Computed values

We ran r2SCAN on BiSrO$_2$Cl (Cmcm, orthorhombic) and found that its mean Sr on-site force constant is 104 N/m, its mean Bi on-site force constant is 271 N/m, its mean O on-site force constant is 164 N/m and its mean Cl on-site force constant is 27 N/m. We ran HSE06 on Zn(AsF6)F (Imma) and found that its optical permittivity ε$_{opt}$ is 1.93, its refr. index is 1.39, its birefringence δ is 0.030, its below-gap reflectance is 0.027 and its α$_e$ is 7.18 Å³ per formula unit.